Simulation summary

pair of neutral In and Te atoms in vacuum, head-on approach along the lowest potential curve found, at the stated c.m. energy; scalar-relativistic Hartree-Fock (remark: not checked against measurements); distance of closest approach (at 1000 eV) 0.734 Å; distance of closest approach (at 3000 eV) 0.529 Å
pair of neutral N and Tc atoms in vacuum, head-on approach along the lowest potential curve found, at the stated c.m. energy; scalar-relativistic MP2 (remark: not checked against measurements); distance of closest approach (at 1000 eV) 0.4211 Å
pair of neutral F and Ta atoms in vacuum, head-on approach along the lowest potential curve found, at the stated c.m. energy; scalar-relativistic CCSD(T) (remark: not checked against measurements; lacks spin-orbit coupling, which matters here); distance of closest approach (at 1 eV) 1.381 Å; distance of closest approach (at 3 eV) 1.343 Å; distance of closest approach (at 10 eV) 1.250 Å; distance of closest approach (at 30 eV) 1.101 Å; distance of closest approach (at 100 eV) 0.887 Å
pair of neutral Xe and Bi atoms in vacuum, head-on approach along the lowest potential curve found, at the stated c.m. energy; scalar-relativistic ωB97M-V (remark: not checked against measurements; lacks spin-orbit coupling, which matters here); distance of closest approach (at 1 eV) 2.931 Å; distance of closest approach (at 3 eV) 2.422 Å; distance of closest approach (at 10 eV) 2.039 Å; distance of closest approach (at 30 eV) 1.709 Å; distance of closest approach (at 100 eV) 1.357 Å